formula & space group & theory & mean Bader effective charge Q$_B$ of Eu [e] & mean Bader effective charge Q$_B$ of N [e] & mean Bader effective charge Q$_B$ of H [e] \\
\hline
Eu$_2$NH & R-3m, No. 166 & DFT (r2SCAN) & 1.31 & -1.86 & -0.77 \\